We ran DD-r2SCANH on dehydroxylated pyrophyllite (Al2Si4O11) in P-1 and found that its calculated minimum vertical band gap is 8.808 eV.

We ran r2SCAN meta-GGA on C2 Ge1 Sc6 Si1 in Fm-3m (+1.6% biaxial strain in the (001) plane) (remark: without LO-TO splitting) and found that its top zone-centre optical mode is 605 1/cm.